First-principles data

DFT-r2SCAN predicts that the Ca-Pt-Zn-In compound Ca2Pt3Zn4In in P-4m2, no. 115 has a states at Fermi level with spin-orbit coupling of 0.33 per eV per atom.
DFT-r2SCAN gives the Mg-Pt-Bi compound Mg6PtBi2 in P-62m, no. 189 a states at Fermi level with spin-orbit coupling of 0.46 per eV per atom.
DFT-r2SCAN predicts that the Ba-Ca-Pt compound Ba2CaPt in Pnna, no. 52 has a states at Fermi level with spin-orbit coupling of 0.46 per eV per atom.
DFT-r2SCAN predicts that RhTe (rhodium monotelluride) in P21/c, no. 14 has a states at Fermi level with spin-orbit coupling of 0.47 per eV per atom.
DFT-r2SCAN predicts that Bi2RhS4 in C2/m has a states at Fermi level with spin-orbit coupling of 0.33 per eV per atom.
DFT-r2SCAN predicts that the La-Y-Sn compound LaY2Sn in Cmcm, no. 63 has a states at Fermi level with spin-orbit coupling of 0.80 per eV per atom.
r²SCAN+rVV10 gives HgSe in P63/m a states at Fermi level with spin-orbit coupling of 0.008 per eV per atom.
DFT-r2SCAN gives francium lithium americium oxide (FrLiAmO3) in Cmcm, no. 63 a states at Fermi level with spin-orbit coupling of 0.27 per eV per atom.
DFT-r2SCAN predicts that HfTiAl6 in P4/mmm has a states at Fermi level with spin-orbit coupling of 0.47 per eV per atom and a cohesive energy with spin-orbit coupling of 4.43 eV/atom.
DFT-r2SCAN gives Li2ScHfPd2In2 in P-4m2, no. 115 a states at Fermi level with spin-orbit coupling of 0.47 per eV per atom.
DFT-r2SCAN predicts that barium palladium indium antimonide (Ba2Pd4In3Sb) in P-4m2, no. 115 has a states at Fermi level with spin-orbit coupling of 0.43 per eV per atom.
DFT-r2SCAN gives MgPd8Sb2 in Immm a states at Fermi level with spin-orbit coupling of 0.29 per eV per atom.
DFT-r2SCAN predicts that tantalum iron germanide (Ta4FeGe) in P4/mcc, no. 124 has a states at Fermi level with spin-orbit coupling of 0.61 per eV per atom.
r²SCAN+rVV10 gives rubidium plutonium selenide (Rb2Pu3Se6) in C2/m, no. 12 a states at Fermi level with spin-orbit coupling of 0.54 per eV per atom.
r²SCAN+rVV10 gives Au(SeH)Se in C2/m, no. 12 a states at Fermi level with spin-orbit coupling of 0.03 per eV per atom.
DFT-r2SCAN predicts that TaIrPd in Cmcm has a states at Fermi level with spin-orbit coupling of 0.33 per eV per atom.
DFT-r2SCAN predicts that the Mg-Mn-Pt compound MgMnPt2 in I4/mmm, no. 139 has a states at Fermi level with spin-orbit coupling of 0.19 per eV per atom and a cohesive energy with spin-orbit coupling of 4.59 eV/atom.
DFT-r2SCAN gives the Zr-Ta-Fe compound ZrTa3Fe8 in R3m, no. 160 a states at Fermi level with spin-orbit coupling of 0.85 per eV per atom and a cohesive energy with spin-orbit coupling of 5.51 eV/atom.
DFT-r2SCAN gives the Ca-Pt-Ga compound Ca2PtGa6 in P-3m1, no. 164 a states at Fermi level with spin-orbit coupling of 0.37 per eV per atom.
DFT-r2SCAN predicts that the Ta-Zn-Ga compound TaZnGa2 in P4/mmm, no. 123 has a states at Fermi level with spin-orbit coupling of 0.43 per eV per atom.
DFT-r2SCAN predicts that palladium gold phosphide (Pd3AuP8) in R-3, no. 148 has a states at Fermi level with spin-orbit coupling of 0.43 per eV per atom.
r²SCAN+rVV10 predicts that yttrium indium telluride (Y3InTe) in P21/m, no. 11 has a states at Fermi level with spin-orbit coupling of 0.55 per eV per atom.
DFT-r2SCAN gives the La-Pt-Au-Zn compound La2PtAu3Zn4 in P-4m2, no. 115 a states at Fermi level with spin-orbit coupling of 0.57 per eV per atom.
DFT-r2SCAN predicts that CoSbS2 in R-3m, no. 166 has a states at Fermi level with spin-orbit coupling of 0.16 per eV per atom.
DFT-r2SCAN gives Ba2Ga7Sn in P-4m2 a states at Fermi level with spin-orbit coupling of 0.26 per eV per atom.
DFT-r2SCAN predicts that the Ti-Sn compound TiSn2 in I4/mcm, no. 140 has a states at Fermi level with spin-orbit coupling of 0.37 per eV per atom.
DFT-r2SCAN gives Ca3Pd3Pt in Cmcm a states at Fermi level with spin-orbit coupling of 0.42 per eV per atom.
DFT-r2SCAN predicts that CoSn2 (cobalt distannide) in C2/m, no. 12 has a states at Fermi level with spin-orbit coupling of 0.41 per eV per atom.
DFT-r2SCAN predicts that the Pt-Sn-Bi compound Pt3Sn2Bi in Cmcm, no. 63 has a states at Fermi level with spin-orbit coupling of 0.40 per eV per atom.
DFT-r2SCAN predicts that YIrAl5 in P4/mmm has a states at Fermi level with spin-orbit coupling of 0.23 per eV per atom and a cohesive energy with spin-orbit coupling of 4.75 eV/atom.
DFT-r2SCAN predicts that the Ba-Au-In compound Ba3Au2In7 in R-3m, no. 166 has a states at Fermi level with spin-orbit coupling of 0.50 per eV per atom.
DFT-r2SCAN predicts that TaPt2Cu in Pmmn has a states at Fermi level with spin-orbit coupling of 0.36 per eV per atom and a cohesive energy with spin-orbit coupling of 6.06 eV/atom.